Task: estimate the r2SCAN meta-GGA result for Co_{Mg} in MgO (Fm-3m, no. 225) (net charge +1 e) (remark: such values missed their lab check, which had only other elements; the ground state's spin is unsure; the frozen core may make Mg's shifts 10 to 20% too large).
Answer: Mg 2p binding-energy shift from the defect-free crystal in the initial-state approximation (average of 9 atoms 3.0 Å from the defect center) 0.36 eV and Mg 2p binding-energy shift from the defect-free crystal in the initial-state approximation (average of 2 atoms 4.2 Å from the defect center) 0.49 eV